Computed values

compound & symmetry & system & theory & result \\
\hline
cubic Fe3NiO4 & Pm-3m, No. 221 & - & revTPSS & density of states within about 0.4 eV of the Fermi energy 0.725 states/eV per atom; spin polarisation of the electronic states near the Fermi level -95.70 %; maximum local spin moment 3.686 μ_B \\
cubic Si4Ge3C & P-43m, No. 215 & - & PBEsol & density of states within about 0.4 eV of the Fermi energy 0.111 states/eV per atom; energy of mixing ΔE_mix (reference states: SiGe and SiC, both in space group F-43m) 259.5 meV/atom \\
rhombohedral Si3C2 & R-3m, No. 166 & point defect N_C (site 2 of 2), site fraction 1/16 & SCAN & density of states within about 0.4 eV of the Fermi energy 0.159 states/eV per atom \\
tetragonal LaAuAl3 & I4mm, No. 107 & point defect Al_Au (q = 0), 25-atom supercell & PBEsol & density of states within about 0.4 eV of the Fermi energy 0.269 states/eV per atom \\